Calculated properties

Crystal, Space group, Method, Modulus of rigidity (G) [GPa], Tensile modulus [GPa]
lithium antimonate, "Pnna, orthorhombic", r2SCAN, 71, 177
Zn₄AlAsS₄, "I4̄, tetragonal", r2SCAN, 35, 90
Ba₆Al₂Te₃O₁₈, "Immm, orthorhombic", r2SCAN, 70, 177
LaAl₃Te₆, "I422, tetragonal", r2SCAN, 18, 43
MgCdTe2, I-42d, r2SCAN, 14, 37
NaGdOs₃Si₃, "P4/nmm, tetragonal", r2SCAN, 56, 140
SrTaO₃, "I4/mcm, tetragonal", r2SCAN, 81, 214
Gd₂HfO₅, "Pnma, orthorhombic", r2SCAN, 64, 164
HfPo₂, "P6₃mc, hexagonal", r²SCAN+D4, 13, 33
Sc₂AsP, "P4/nmm, tetragonal", r2SCAN, 65, 159
AgSc₁₅O₁₆(SeO₃)₈, "P1, triclinic", r2SCAN, 51, 129
SrV4O10, P-1, r²SCAN+U, 46, 119
Sb₂Po₃, "R3̄m, rhombohedral", r²SCAN+D4, 20, 51
Rh₆RuTe₈, "P3̄m1, trigonal", r²SCAN+rVV10, 41, 111
IrAsS, "Pmn2₁, orthorhombic", r2SCAN, 106, 264
Rh2In3Sb, Fmm2, r2SCAN, 45, 118